a-Zn2SiO4, reaction Si-O + H2 → Si-H + H-O of one molecule with one Si-O bond, product end of the path, representative 1.6 Å Si–O bond, Si with 4 O, departing O with 1 Si and 2 Zn at 96° and 149° to the bond by r²SCAN+rVV10 (remark: a learned potential made the glass; other bonds change too; reducing the cations instead may be far more favourable; the attacked bond doesn't fully break) => Bader effective charge of the Si being attacked 3.12 e, q_Bader(leaving O) -1.44 e, Bader effective charge of the attacking H atom from the molecule -0.66 e, transferred-H Bader charge 0.64 e
amorphous SiOCN with 11 at.% H (Si40O40N18C10H14 model), reaction Si-O + HCl → Si-Cl + H-O of one molecule with one Si-O bond, precursor complex at one typical site, r(Si–O) = 1.62 Å, first shell of attacked Si: 3 O + 1 N, of leaving O: 2 Si, θ(Si–O–Si) = 120° by r²SCAN+rVV10 (remark: the glass is a bond-switching model) => Bader effective charge of the Si being attacked 3.21 e, q_Bader(leaving O) -1.64 e, partial charge (Bader) on the molecule's Cl -0.39 e, transferred-H Bader charge 0.38 e
a-La2Si2O7, reaction Si-O + CH3OH → Si-OCH3 + H-O of one molecule with one Si-O bond, at one 1.62 Å bond picked for a low transition state, with the attacked Si bonded to 4 O, and the leaving O to 1 Si and 2 La at angles of 85° and 125° to the bond, before the molecule comes by r²SCAN+rVV10 (remark: a learned potential made the glass) => Bader effective charge of the Si being attacked 3.20 e, q_Bader(leaving O) -1.56 e
borophosphosilicate glass with a 3:2:14 molar ratio of boron to phosphorus to silicon (model composition Si28B6P4O75), reaction Si-O + H2S → Si-SH + H-O of one molecule with one Si-O bond, pre-reaction complex at a representative 1.61 Å Si–O bond, attacked Si coordinated by 4 O, leaving O by 2 Si at 150° to that bond by r²SCAN+rVV10 (remark: the glass is a bond-switching model) => Bader effective charge of the Si being attacked 3.27 e, q_Bader(leaving O) -1.63 e, partial charge (Bader) on the molecule's S 0.09 e, transferred-H Bader charge -0.04 e
a-Na2Si2O5, reaction Si-O + HF → Si-F + H-O of one molecule with one Si-O bond, pre-reaction complex at a representative 1.61 Å Si–O bond, attacked Si coordinated by 4 O, leaving O by 2 Si at 162° to that bond by r²SCAN+rVV10 (remark: a learned potential made the glass; other bonds change too) => Bader effective charge of the Si being attacked 3.26 e, q_Bader(leaving O) -1.64 e, partial charge (Bader) on the molecule's F -0.81 e, transferred-H Bader charge 0.76 e
a-ZrSiO4, reaction Si-O + NH3 → Si-NH2 + H-O of one molecule with one Si-O bond, product end of the path, representative 1.68 Å Si–O bond, Si with 4 O, departing O with 2 Si and 1 Zr at 87° and 123° to the bond by r²SCAN+rVV10 (remark: a learned potential made the glass; other bonds change too) => Bader effective charge of the Si being attacked 3.20 e, q_Bader(leaving O) -1.50 e, partial charge (Bader) on the molecule's N -1.62 e, transferred-H Bader charge 0.68 e
a-Hf2Si2O5N2, reaction Si-O + H2 → Si-H + H-O of one molecule with one Si-O bond, at one 1.61 Å bond picked for a low transition state, with the attacked Si bonded to 3 O and 1 N, and the leaving O to 1 Si and 1 Hf at an angle of 97° to the bond, with the molecule beside it, before it reacts by r²SCAN+rVV10 (remark: a learned potential made the glass; other bonds change too) => Bader effective charge of the Si being attacked 3.19 e, q_Bader(leaving O) -1.48 e, Bader effective charge of the attacking H atom from the molecule -0.16 e, transferred-H Bader charge 0.15 e
a-Si4O5N2, reaction Si-O + HCl → Si-Cl + H-O of one molecule with one Si-O bond, at one 1.64 Å bond picked for a low transition state and for a low product, with the attacked Si bonded to 3 O and 1 N, and the leaving O to 2 Si at an angle of 94° to the bond, before the molecule comes by r²SCAN+rVV10 (remark: a learned potential made the glass) => Bader effective charge of the Si being attacked 3.21 e, q_Bader(leaving O) -1.61 e
hydrogenated amorphous silicon carbonitride (a-SiCN:H, 21 at.% H, Si46N32C26H28 cell), reaction Si-H + HBr → Si-Br + H2 of one molecule with one Si-H bond, at one 1.49 Å bond picked for a low product, with the attacked Si bonded to 1 H, 2 N and 1 C, and the leaving H to 1 Si, at the transition state by r²SCAN+rVV10 (remark: the glass is a bond-switching model) => Bader effective charge of the Si being attacked 2.84 e, q_Bader(leaving H) -0.44 e, partial charge (Bader) on the molecule's Br -0.53 e, transferred-H Bader charge 0.24 e
amorphous Al2SiO5, reaction Si-O + H2 → Si-H + H-O of one molecule with one Si-O bond, at one 1.57 Å bond picked for a low transition state, with the attacked Si bonded to 4 O, and the leaving O to 1 Si and 1 Al at an angle of 121° to the bond, in the product by r²SCAN+rVV10 (remark: a learned potential made the glass; the attacked bond doesn't fully break) => Bader effective charge of the Si being attacked 3.17 e, q_Bader(leaving O) -1.48 e, Bader effective charge of the attacking H atom from the molecule -0.72 e, transferred-H Bader charge 0.65 e
organosilicate glass (SiCOH) with one methyl group to three Si (modelled as Si30C10O55H30), reaction Si-O + CH3OH → Si-OCH3 + H-O of one molecule with one Si-O bond, at one 1.64 Å bond picked as typical, with the attacked Si bonded to 3 O and 1 C, and the leaving O to 2 Si at an angle of 132° to the bond, before the molecule comes by r²SCAN+rVV10 (remark: the glass is a bond-switching model) => Bader effective charge of the Si being attacked 3.15 e, q_Bader(leaving O) -1.64 e
amorphous Si36O75H6 cell representing SiO2 with one OH per six silicon atoms, reaction Si-O + CH3OH → Si-OCH3 + H-O of one molecule with one Si-O bond, in the cleavage product of an individual 1.63 Å Si–O bond chosen for a low-lying transition state, target Si bearing 4 O, departing O shared by 2 Si, bridging angle 138° by r²SCAN+rVV10 (remark: the glass is a bond-switching model) => Bader effective charge of the Si being attacked 3.26 e, q_Bader(leaving O) -1.52 e, partial charge (Bader) on the molecule's O -1.38 e, transferred-H Bader charge 0.69 e
amorphous silicon oxycarbide with 9% C and no H (modelled as Si42C10O64), reaction Si-C + H2S → Si-SH + H-C of one molecule with one Si-C bond, at one 1.89 Å bond picked as typical, with the attacked Si bonded to 2 O and 2 C, and the leaving C to 4 Si at angles of 82°, 112° and 120° to the bond, before the molecule comes by r²SCAN+rVV10 (remark: the glass is a bond-switching model) => Bader effective charge of the Si being attacked 3.03 e, q_Bader(leaving C) -2.74 e
methylated silica glass (SiCOH) with equal numbers of methyl groups and Si atoms (simulation cell Si22C22O33H66), reaction Si-CH3 + CH3OH → Si-OCH3 + CH4 of one molecule with one Si-CH3 bond, pre-reactive complex, single site picked for low TS energy, d(Si–C) = 1.85 Å, attacked Si coordination 2 O + 2 C, leaving C coordination 3 H + 1 Si, angles to the bond at C = 111°, 111°, 112° by r²SCAN+rVV10 (remark: the glass is a bond-switching model) => Bader effective charge of the Si being attacked 3.04 e, q_Bader(leaving C) -0.75 e, partial charge (Bader) on the molecule's O -1.19 e, transferred-H Bader charge 0.61 e
hydrogenated silicon-rich silicon nitride (SRN, a-SiN:H, H atomic fraction 13%) represented by Si52N56H16, reaction Si-H + HCl → Si-Cl + H2 of one molecule with one Si-H bond, at one 1.49 Å bond picked as typical, with the attacked Si bonded to 1 H, 1 N and 2 Si, and the leaving H to 1 Si, at the transition state by r²SCAN+rVV10 (remark: the glass is a bond-switching model) => Bader effective charge of the Si being attacked 1.02 e, q_Bader(leaving H) -0.12 e, partial charge (Bader) on the molecule's Cl -0.68 e, transferred-H Bader charge 0.02 e
a-Si:H with 10 at.% H (H12Si108 model), reaction Si-H + H2S → Si-SH + H2 of one molecule with one Si-H bond, at one 1.49 Å bond picked as typical, with the attacked Si bonded to 1 H and 3 Si, and the leaving H to 1 Si, at the transition state by r²SCAN+rVV10 (remark: a learned potential made the glass; other bonds change too) => Bader effective charge of the Si being attacked -0.15 e, q_Bader(leaving H) -0.22 e, partial charge (Bader) on the molecule's S -0.55 e, transferred-H Bader charge 0.10 e
hydrogenated amorphous silicon-carbon alloy (a-SiC:H) with 42 at.% H (model composition Si40C44H60), reaction Si-H + H2S → Si-SH + H2 of one molecule with one Si-H bond, at one 1.49 Å bond picked as typical, with the attacked Si bonded to 2 H and 2 C, and the leaving H to 1 Si, before the molecule comes by r²SCAN+rVV10 (remark: the glass is a bond-switching model) => Bader effective charge of the Si being attacked 2.69 e, q_Bader(leaving H) -0.68 e